According to PET-OMAD-S (machine-learned potential), Ti6In2O (Fm-3m) has an aggregate compressional wave velocity V_P of 5.453 km/s, a transverse sound velocity v_t of the polycrystalline aggregate of 2.711 km/s and a Debye temperature from elastic constants of 362.4 K.
At the r2SCAN level, InTa3C (Cmcm) shows an average distance from each atom to its closest neighbor of 2.300 Å, a unit cell dimension a of 3.065 Å, a length of lattice vector b of 11.41 Å, a c-axis lattice parameter of 9.172 Å and a mean distance d_avg of the 8 nearest atoms from the In site of 2.946 Å.
According to MACE-MPA-0 (machine-learned potential), AlNb2C2 (Immm) has an E_form of -0.23 eV/atom.
According to r2SCAN, WNb2TiN4 (P3m1) has an average volume per atom of 10.4 Å³/atom.